First-principles data

Formula  System  Method  Remark  Quadrupole coupling C_Q of ⁶⁷Zn [MHz]
amorphous InGaZnO4  Zn atom (bonded to 4 O; 3.50 Å from the defect) at interstitial H (charge -1; as H on metal; nearest metals Ga at 1.7 Å, Zn at 1.7 Å, Ga at 3.0 Å, In at 3.3 Å and Ga at 3.4 Å)  HSE06 on r2SCAN geometries  such values missed their lab check; a learned potential made the glass; the structure isn't a minimum in HSE06; usually not the lowest form at this charge  31.8